Computed values

Formula	Space group	Case	Theory	Remark	Additional thermal resistivity at 300 K [m K/kW]
β-Si3N4	P63/m	As on Si's site, charge +1, no free-carrier scattering, 1e20 defects/cm³, averaged over directions	r2SCAN + T-matrix and Boltzmann transport	this method missed its lab check on dopants that give free carriers; the defect's scattering is probably a little low; this method makes the pure crystal's conductivity far too high	3.8